Simulation summary

When the lanthanum iridium germanide LaIr6Ge4 (#187) is calculated with r²SCAN, the DOS at EF with SOC is 0.34 per eV per atom.
We ran r²SCAN on Cu2InS2Te (#9) and found that its DOS at EF with SOC is 0.49 per eV per atom.
When the ytterbium manganese hydride Yb2MnH6 (#225) is calculated with r²SCAN, the DOS at EF with SOC is 1.12 per eV per atom.
When the manganese palladium telluride MnPd9Te2 (#123) is calculated with r²SCAN, the DOS at EF with SOC is 0.66 per eV per atom.